DFT results

clean monoclinic HfO₂(1̄11) surface, surface Hf atom (bonded to 6 O, and to O of the adsorbate; 1.3 Å below the adsorbate-free surface's top heavy atom; one of 2 alike) beside intact adsorbed acetic acid, θ = 0.76 nm⁻² | r2SCAN ΔSCF on r2SCAN+rVV10 geometries (remark: its lab check passed, but had no case like this; its calibration, in a metal, may not carry over; at best metastable, as a reacted form is lower; less sure for a transition metal in a compound) | core-level Hf 4f7/2 binding energy (from the vacuum level of the adsorbate-free surface, calibrated to one measured line) 21.61 eV
SiO₂(101) (α-cristobalite, single SiOH: 4.9 nm⁻²), Hf atom (in C6H15HfN2; bonded to 2 N and C, and to 2 O of the surface) of the adsorbed product of the step O-Hf(NEtMe)3* → O-Hf(NEtMe)(NMeCHMe)* + HNEtMe (earlier: Hf(NEtMe)4 binds at O-H and loses NEtMe as HNEtMe), θ = 0.61 nm⁻² | PBEsol ΔSCF on r2SCAN+rVV10 geometries (remark: its lab check passed, but had no case like this; its calibration, in a metal, may not carry over; the product may have lower forms; less sure for a transition metal in a compound) | core-level Hf 4f7/2 binding energy (from the vacuum level of the adsorbate-free surface, calibrated to one measured line) 20.62 eV